Simulation summary

Crystal, Space group, Method, Remark, Electron band mass [m_0]
tetragonal ordered SrS0.2Se0.8, I4/mmm, DFT (r2SCAN), doubtful, 0.40
rhombohedral Cd3BeS3Te, R3m, DFT (r2SCAN), -, 0.19
Na2YBiTeSe3, Pm, DFT-PBEsol, doubtful, 0.21
monoclinic CsTlIn2Cl4, P2/m, DFT-PBEsol, doubtful, 0.42
monoclinic ordered VSeBr0.25Cl0.75, Cm, HSE06+D3(BJ), -, 1.19
rhombohedral CsAuBr6, R-3, DFT (r2SCAN), doubtful, 1.71
monoclinic Na2LuScSeS3, Pm, AM05, doubtful, 0.62
hexagonal TiGe2C3, P63mc, DFT (r2SCAN), -, 0.62
hexagonal Hf2N2S, P63/mmc, hybrid DFT (HSE06), -, 0.42
monoclinic Sc2AlN3, P21/m, hybrid DFT (HSE06), doubtful, 0.33
VIrGe, F-43m, LAK, -, 0.46
monoclinic BaSnS2, Pm, DFT (r2SCAN), -, 0.35
orthorhombic CuAlSTe, I212121, DFT-PBEsol, -, 0.18
triclinic ordered Zr0.5Ti0.5S2Br1.5Cl0.5, P1, DFT (LDA), -, 2.97
MgMoO4, C2/c, hybrid DFT (HSE06), -, 2.31
monoclinic Y2SiGeO7, P21/m, r2SCAN+D3(BJ)-ATM, -, 0.53